DFT results

When Ni4PtMnFe2 [Pmm2] is calculated with optB88-vdW (remark: not the ground state; doubtful: it includes the strain energy of another functional's geometry), the formation energy from the elements is -0.06 eV per atom. When CsCNSe [Pnma] is calculated with MACE-MPA-0 (machine-learned potential), the formation energy from the elements is -0.44 eV per atom.